Within r²SCAN, a germanium dopant on a nickel site in trinickel silicide (No. 221) (element-rich limits at μ_i = μ_i(pure element) or where a vacancy formation energy reaches zero, other compounds neglected) (remark: not checked against measurements) is found to have a Ge impurity formation energy in the Ni-rich limit, referenced to bulk Ge of 0.72 eV and a Ge impurity formation energy in the Si-rich limit, referenced to bulk Ge of 0.14 eV. Within r²SCAN, an osmium dopant on a hafnium site in hafnium diboride (No. 191) (element-rich limits at μ_i = μ_i(pure element) or where a vacancy formation energy reaches zero, other compounds neglected) (remark: not checked against measurements; may not be converged with the cell's size) is found to have an Os impurity formation energy in the Hf-rich limit, referenced to bulk Os of 5.50 eV and an Os impurity formation energy in the B-rich limit, referenced to bulk Os of 2.29 eV. Within r²SCAN, a zinc dopant on a gold site in purple plague (No. 225) (remark: not checked against measurements) is found to have a Zn impurity formation energy, referenced to bulk Zn and bulk Au of 1.43 eV. V on Al's site in ScAl (Pm-3m) was studied in r²SCAN (remark: not checked against measurements), where its V impurity formation energy, referenced to bulk V and bulk Al equals 0.33 eV. Within RPBE on r²SCAN geometries, a calcium dopant on a silicon site in titanium monosilicide (No. 62) (element-rich limits at μ_i = μ_i(pure element) or where a vacancy formation energy reaches zero, other compounds neglected) (remark: not checked against measurements) is found to have a Ca impurity formation energy in the Ti-rich limit, referenced to bulk Ca of 3.48 eV and a Ca impurity formation energy in the Si-rich limit, referenced to bulk Ca of 4.96 eV. An iron interstitial in Ta₅N₆ (No. 193) was studied in optB86b-vdW on r²SCAN geometries (remark: not checked against measurements), where its Fe defect formation energy (reference: elemental bulk Fe) equals 2.46 eV. interstitial Nb in amorphous W₅₀Si₂₀N₃₀ (relaxation started from the biggest holes in the network, averaged over sites) was studied in PBEsol on r²SCAN geometries (remark: not checked against measurements; a learned potential made the glass; an estimate, as the glass settled further at some sites), where its solution energy with respect to elemental bulk Nb equals -0.68 eV. Within PBEsol on r²SCAN geometries, an extra Zn atom in amorphous Ru50Ti50 (relaxed from the largest voids, mean over sites) (remark: not checked against measurements; a learned potential made the glass) is found to have a solution energy with respect to elemental bulk Zn of 0.13 eV.